Simulation summary

IrTe [P63/mmc] by r²SCAN+rVV10 → density 13.25 g/cm³, energy above competing phases 329 meV/atom, cohesive energy 4.98 eV/atom, states at Fermi level 0.47 per eV per atom
F6PaRb [Cmme] by r²SCAN+rVV10 → energy of formation -3.9 eV/atom
Cs4K2(O2)3 [Immm] by r2SCAN meta-GGA → energy above competing phases 16 meV/atom
Ba2InO6Sb [Fm-3m] by r²SCANh → volume 14 Å³/atom
Br6CsMnW [F-43m] by r²SCAN+rVV10 → density 4.88 g/cm³, energy above competing phases 225 meV/atom, cohesive energy 3.32 eV/atom
CoGe3Y5 [P63/mcm] by r2SCAN meta-GGA → largest atomic moment 1.33 μB, magnetisation 0.01 T, size of the spin polarisation at Fermi level 60 %, lead of parallel spins over the best other order 36 meV per magnetic atom
BRh3Th [Pm-3m] by r2SCAN meta-GGA → volume 15 Å³/atom
FeO6SbSr2 [C2/m] by r2SCAN meta-GGA → volume 12 Å³/atom
Np2Se5 [P42/nmc] by r²SCAN+rVV10 → largest atomic moment 3.45 μB, size of the spin polarisation at Fermi level 84 %
As2Be2Mg [P-3m1] by GGA-PBE → net moment 0.0 μB/atom
F3HSi [P21/c] by r²SCAN+D4 → density 2.01 g/cm³, energy above competing phases -3 meV/atom
O2Rb2 [Immm] by G0W0@r²SCAN → least direct gap by G0W0 from r2SCAN 4.61 eV, excess of the least direct gap over the band gap by G0W0 from r2SCAN 0.06 eV